SG4 run on SrNiSeO6 (space group P312), at 4 GPa (remark: doubtful) finished: static relative permittivity = 10.8